First-principles data

MoSeTe, neutral antisite Mo on the Se sublattice in a sheet, vs. pure elements, 36 atoms/cell by MACE-MPA-0 (machine-learned potential) -> formation energy 3.7 eV
Bi, (0001) film, thickness: approx. 8 Å by PBE+D3(BJ)+SOC -> density of states within about 0.2 eV of the Fermi energy 0.165 states/eV per atom
Li2CuO2 [Immm], (010) surface, 7.2 Å film by LDA -> work function 3.6 eV
monoclinic TiSnSe4 [P2/m] by LDA (remark: doubtful: it includes the strain energy of another functional's geometry) -> enthalpy of formation -0.7 eV atom⁻¹
monoclinic GaAl5P6 [Cm], neutral vacancy on the Al sublattice (site 2 of 5), simulation box of 36 atoms by r²SCAN -> calculated largest spacing between adjacent energy levels near the Fermi level 0.998 eV, calculated energy of the lowest unoccupied state relative to the highest occupied state 0.343 eV
monoclinic In4Al3GaS3Se5 [Pm] by HSE06@PBE -> calculated band gap 1.7 eV
monoclinic TaNb3O8 [C2/m] by CHGNet 0.3.0 (machine-learned potential) -> cell volume per atom 12 Å3/atom
Au3In [Pmmn] by PBE -> density of states within about 0.2 eV of the Fermi energy 0.296 states/eV per atom
willemite-II Si3N4 [I-43d], Si-site In, 1/12 substitution by PBEsol (remark: doubtful: it includes the strain energy of another functional's geometry) -> energy of substitution 4.7 eV
TaNb2Cr3N6 [P31m] by r²SCAN -> density of states within about 0.4 eV of the Fermi energy 0.450 states/eV per atom, spin polarization ratio near the Fermi energy 1.81 %, highest spin moment of any atom 2.236 μB, ΔH_mix relative to NbCrN2 (P3m1) and TaCrN2 (P3m1) -2.513 meV per atom
hexagonal MnCo [P-6m2], (11-20) facet, 4.9 Å slab by LDA (remark: doubtful) -> work function 4.2 eV
monoclinic W2MoS6 [Cm], sheet, thickness 1 layer by HSE06@PBE -> EA 3.5 eV
monoclinic Sc5AlN6 [P2/m], neutral vacancy on the Sc sublattice (site 2 of 3), simulation box of 24 atoms by revPBE (remark: doubtful) -> net spin magnetic moment per cell 1.004 μB
trigonal Ga3PAsSb [P3m1] by PBE -> lattice parameter a 4.124 angstrom, lattice parameter c 10.10 angstrom
monoclinic TaAsP [C2/m] by r²SCAN -> lattice parameter a 9.162 angstrom, lattice constant b 3.378 angstrom, lattice parameter c 7.617 angstrom, theoretical density 9.384 g/cm³, mean nearest-neighbour (NN) spacing 2.494 angstrom, conventional-cell β 120.5 degrees
monoclinic Pt3NiSiGe3 [Pm] by PBEsol -> bulk modulus 168 GPa